First-principles data

Task: estimate the r²SCAN+rVV10//rev-vdW-DF2 result for Rh(EtCp)(chd) adsorbed on Rh(111) precovered with 5.7 NH per nm² (1.57 nm² cell, chd: 1,3-cyclohexadiene) (remark: the same calculation in rev-vdW-DF2 missed its lab check on clean surfaces; the slab's lower magnetic state isn't used; it binds differently on the clean surface).
Answer: change in adsorption energy from the clean surface (positive if weaker) 0.67 eV